1. HfSn3Te6S2, sheet: GGA-PBEsol electronic density of states near the Fermi level (within about 0.4 eV) 0.336 states/eV per atom
2. HfZrAs3Se (#35), Si_As defect (5-fold site), under +3% of biaxial strain in the (110) plane (on the ordered crystal's own axes), 1 in 12: r²SCAN electronic density of states near the Fermi level (within about 0.4 eV) 0.217 states/eV per atom
3. Hf4TiC5 (R-3m): r²SCAN electronic density of states near the Fermi level (within about 0.4 eV) 0.133 states/eV per atom
4. TiTaNbO6 (#12): GGA-PBE electronic density of states near the Fermi level (within about 0.4 eV) 0.302 states/eV per atom
5. NbW3S5Se3 (#8): PBE+D3(BJ) (remark: doubtful) electronic density of states near the Fermi level (within about 0.4 eV) 0.268 states/eV per atom
6. Ga2AlN2P (#156), Ge_Ga defect (next to 4 N), 25% Ge: r²SCAN electronic density of states near the Fermi level (within about 0.4 eV) 0.101 states/eV per atom
7. CoNiSi4 (#166), neutral V_Ni defect, 24-atom cell: r2SCAN+rVV10 electronic density of states near the Fermi level (within about 0.4 eV) 0.229 states/eV per atom
8. C15 ZrV2, Ta_Zr defect, 1 in 8: r²SCAN electronic density of states near the Fermi level (within about 0.4 eV) 1.796 states/eV per atom
9. Hf4TiN5 (#139), Nb_Hf defect (site 2 of 2), 1 in 20: GGA-PBE electronic density of states near the Fermi level (within about 0.4 eV) 0.336 states/eV per atom
10. Nb3Ir (Pm-3n), W substituting for Nb, 1 in 24: GGA-PBEsol electronic density of states near the Fermi level (within about 0.4 eV) 0.773 states/eV per atom
11. Si2GeC (#156): GGA-PBE electronic density of states near the Fermi level (within about 0.4 eV) 0.215 states/eV per atom
12. MoAlB MAB phase (#63), Ga_Al defect, 10% Ga: GGA-PBEsol electronic density of states near the Fermi level (within about 0.4 eV) 0.225 states/eV per atom
13. ZrTiC2 (#166), W_Ti defect, 25% W: GGA-PBE electronic density of states near the Fermi level (within about 0.4 eV) 0.261 states/eV per atom
14. Ti5NbN6 (#164), Zr_Nb defect, 1 in 4: GGA-PBEsol electronic density of states near the Fermi level (within about 0.4 eV) 0.409 states/eV per atom
15. Ta4NbC5 (#139): GGA-PBE electronic density of states near the Fermi level (within about 0.4 eV) 0.329 states/eV per atom
16. Hf3NbN4 (#221), Se_N defect (next to 4 Hf and 2 Nb), 12.5% Se: LAK electronic density of states near the Fermi level (within about 0.4 eV) 0.413 states/eV per atom
17. NbWSe2Te2 (#187), P_Se defect, 1 in 8: LDA (remark: doubtful) electronic density of states near the Fermi level (within about 0.4 eV) 0.570 states/eV per atom
18. TaNbS2Se2, neutral V_Ta defect in a sheet, 36-atom cell: GGA-PBE electronic density of states near the Fermi level (within about 0.4 eV) 0.437 states/eV per atom
19. GeSi3C3Sn (#6), B_C defect (site 1 of 6), 16.7% B: GGA-PBE electronic density of states near the Fermi level (within about 0.4 eV) 0.074 states/eV per atom
20. MgAg2Cd (Fm-3m), neutral Mg vacancy, 32-atom cell: GGA-PBEsol electronic density of states near the Fermi level (within about 0.4 eV) 0.289 states/eV per atom
21. AgCuAl3 (#156), Pb_Ag defect, 1 in 6: GGA-PBEsol electronic density of states near the Fermi level (within about 0.4 eV) 0.299 states/eV per atom
22. Sn2GeSi5 (#160): WC electronic density of states near the Fermi level (within about 0.4 eV) 0.067 states/eV per atom
23. AgCu4Al5 (#12): GGA-PBE electronic density of states near the Fermi level (within about 0.4 eV) 0.212 states/eV per atom
24. Ti3Al8 (C2/m): GGA-PBEsol electronic density of states near the Fermi level (within about 0.4 eV) 0.545 states/eV per atom